Simulation summary

Si(100)-(2×1) passivated with one Cl per dimer atom (two per dimer), etch step (*Si)GeCl3 + *Si-Cl → *Si-*Si + GeCl4(g), where the two that stay were already bonded before the step (GeCl4 leaving, with a neighbour's Cl; once the site has reacted with 2 Cl2; Ge in place of the reacting Si atom), 1.18 nm² cell | transition-state theory on r2SCAN+rVV10 (remark: this method missed its lab check on barriers; includes the strain of a crowded layer) | log10 of the rate constant of crossing the barrier in s⁻¹ (from an intermediate, 25 °C): 6.3 | log10 of the rate constant of crossing the barrier in s⁻¹ (from an intermediate, 250 °C): 9.0 | log10 of the rate constant of crossing the barrier in s⁻¹ (from an intermediate, 600 °C): 10.5